Computed values

r2SCAN on r2SCAN+rVV10 geometries predicts that a C atom (in C12H34HfN4; bonded to 3 H and N; C-N 1.48 Å; one of 3 alike) of reacted Hf(NEtMe)4 (turned into C12H34HfN4 (with H2 from the slab, on O)) on α-cristobalite SiO2 (101) with silanol number α_OH = 4.9 nm⁻² (single silanols) (surface coverage 0.61 nm⁻²) (remark: other products may be lower) has a ground-state Bader charge of C of 0.40 e, a C Bader charge (core-hole state, incl. hole charge) of -0.79 e, a core-hole-induced increase in the adsorbate's Bader electron count (overestimates CT) of 0.07 and a range of initial-state C 1s core-level shifts among like atoms (max − min) of 0.30 eV.